compound & space group & system & theory & typical d$_{NN}$(Cl–Cl) [Å] & typical distance d(Cl–C) to the closest C atom [Å] & typical distance d(Cl–W) to the closest W atom [Å] & typical d$_{NN}$(C–C) [Å] & typical distance d(C–W) to the closest W atom [Å] & typical d$_{NN}$(W–W) [Å] \\
\hline
tungsten carbide & P$\bar{6}$m2, No. 187 & random distribution of Cl on the C sublattice, 2.9 per 100 lattice sites, or 6% of the C sites & DFT (PBEsol) & 5.25 & 2.83 & 2.30 & 2.84 & 2.16 & 2.80 \\